HSE06 on r2SCAN geometries predicts that a Zn atom (neighbours O at 1.88, 1.91 and 1.96 Å; H at 1.57 Å; nearest metal Ga at 2.86 Å; 1.57 Å from the defect) at interstitial H (charge 0; as H on metal; nearest metals Zn at 1.6 Å, Ga at 3.5 Å, Ga at 4.1 Å, Ga at 4.2 Å and In at 4.4 Å) in amorphous InGaZnO4 of low density (4.75 g/cm³) (remark: a learned potential made the glass; the isotropic part lacks core polarization; this form is never the stable one in HSE06) has an isotropic ⁶⁷Zn hyperfine coupling of -74.0 MHz, a principal ⁶⁷Zn hyperfine value (smallest in size) of -47.0 MHz, a principal ⁶⁷Zn hyperfine value (middle in size) of -69.0 MHz and a principal ⁶⁷Zn hyperfine value (largest in size) of -107 MHz.